First-principles data

Calculations on rhenium dissolved at low concentration in Hf4N5 (I4/m) with r²SCAN yield a solution energy of Re relative to its pure element of 1.72 eV, a Re dissolution enthalpy under solute-saturated conditions of 1.72 eV and a Re-induced volume change per dopant atom of -3.6 Å³. Calculations on rhenium dissolved at low concentration in YZr4N6 (Cmcm) with r²SCAN yield a solution energy of Re relative to its pure element of 1.46 eV, a Re dissolution enthalpy under solute-saturated conditions of 1.46 eV and a Re-induced volume change per dopant atom of -6.7 Å³. With r²SCAN, we obtain for a dilute Re solute in GaTi3N2 (P63/mmc) a solution energy of Re relative to its pure element of 0.60 eV, a Re dissolution enthalpy under solute-saturated conditions of 0.99 eV and a Re-induced volume change per dopant atom of -1.2 Å³. Calculations on rhenium dissolved at low concentration in YZrN2 (R-3m) with r²SCAN yield a solution energy of Re relative to its pure element of 2.31 eV, a Re dissolution enthalpy under solute-saturated conditions of 2.31 eV and a Re-induced volume change per dopant atom of -5.7 Å³.